Calculated properties

At the PBE level, monoclinic ZrSn3O8 [P2, #3] shows an atomic volume of 12 A^3/atom.
According to PET-OMat-S (machine-learned potential), hexagonal VIrSi [P-62m, #189] has a Hill shear modulus of 84.42 GPa, an isotropic Young's modulus in the Voigt–Reuss–Hill (VRH) scheme of 222.0 GPa, a single-crystal elastic constant C11 of 335.0 GPa, a single-crystal elastic constant C12 of 146.1 GPa, a single-crystal elastic constant C13 of 154.5 GPa and a single-crystal elastic constant C33 of 241.1 GPa.
According to HSE06, orthorhombic In3AsSb2 [Imm2, #44] (+1.5% uniaxial deformation along [100]) (remark: doubtful: the gap is so narrow that the bands may be crossed or inverted) has a theoretical minimum direct energy gap of 0.098 eV.
In the lab, unstrained Bi2O3 (α) shows a band gap of 2.85 eV (indirect). According to HSE06@PBE, epsilon-Bi2O3 [Pccn, #56] ((100) plane strained biaxially by +0.5%) has a theoretical Eg of 3.3 eV.
According to PBEsol, tetragonal AuCu2 [I4/mmm, #139] (-0.5% uniaxial deformation along [110]) has an atomic volume of 13 A^3/atom.
According to PBEsol, Al2NP [P3m1] has an atomic volume of 15 A^3/atom.
According to PBE, a free-standing 2D crystal of TaSe2 (remark: without LO-TO splitting) has a highest-frequency Γ mode without LO–TO splitting of 252 cm⁻¹.
At the optB88-vdW level, rhombohedral Li2NbBiO6 [R3, #146] ((0001) plane strained biaxially by +1.5%) shows a CBM effective mass of 0.65 m_e.
Measurements on BiFeO3 (R3c) find an ordered moment of 3.7 μB (perovskite, for Fe, neutron diffraction). At the HSEsol level, rhombohedral BiFeO3 [R3c, #161] shows a largest on-site spin moment of 3.964 Bohr magnetons.
At the EAM (force field) level, FePd [Pm-3m] (remark: not the ground state) shows a Hill shear modulus of 42.67 GPa, an isotropic Young's modulus in the Voigt–Reuss–Hill (VRH) scheme of 118.1 GPa, a single-crystal elastic constant C11 of 186.7 GPa, a single-crystal elastic constant C12 of 162.0 GPa, a single-crystal elastic constant C44 of 91.28 GPa and a ν (Hill average) of 0.384.
According to PET-OMat-S (machine-learned potential), tetragonal HfNb3O8 [P-4m2, #115] (at p = 12 GPa) has an atomic volume of 12 A^3/atom.
According to PW91, monoclinic In2GaAl3P6 [Cm, #8] has a theoretical Eg of 1.4 eV.
According to HSE03, monoclinic Ge3SiO8 [P2/m, #10] has a theoretical Eg of 3.5 eV.
According to PBEsol, orthorhombic Hg2ZnSe2Te [Immm, #71] has a theoretical density of 9.130 g/cm3, a mean distance to the closest neighbouring atom of 2.776 Å, a lattice constant a of 3.958 Å, a cell length b of 5.693 Å, a cell length c of 12.14 Å and an average of the 6 shortest interatomic distances from the Hg site of 2.885 Å.
According to EAM (force field), orthorhombic WMo [Cmmm, #65] has an atomic volume of 16 A^3/atom.
At the LAK level, orthorhombic TaNbMoSi6 [P222_1, #17] (P2221 configuration, 100% heteroatomic pairs) shows a theoretical Eg of 0.0 eV.